| crystal | space group | system | functional | largest principal value of the r2SCAN+U BTE lattice thermal conductivity tensor at 300 K [W/(m K)] | average lattice thermal conductivity of the isotopically pure crystal at 300 K (BTE, r2SCAN+U) [W/(m K)] | r2SCAN+U BTE 4ph share of heat-carrying phonon scattering at T = 300 K [%] | MFP above which phonons contribute half of κ_L at 300 K from the Boltzmann transport equation with r²SCAN+U [nm] | lattice thermal conductivity along the a axis at 300 K from the Boltzmann transport equation with r2SCAN+U [W/(m K)] | r2SCAN+U phonon thermal conductivity in the b direction at 300 K from the Boltzmann transport equation [W/(m K)] |
|---|---|---|---|---|---|---|---|---|---|
| tetragonal CuBO2 | I-42d | temperature: 300 | r²SCAN+U | 10.78 | 10.31 | 22.4 | 81.4 | 9.91 | 9.91 |
| orthorhombic TiZnLi2O4 | Pmn21 | temperature: 300 | r²SCAN+U | 18.33 | 14.63 | 5.5 | 68.3 | 18.33 | 9.50 |
| rhombohedral ScCuO2 | - | temperature: 300 | r²SCAN+U | 32.49 | 25.15 | 17.6 | 73.4 | 20.67 | 20.67 |
| Ba10AgAuV6O24 | P-3 | temperature: 300 | r²SCAN+U | 0.79 | 0.67 | 13.8 | 12.4 | 0.61 | 0.61 |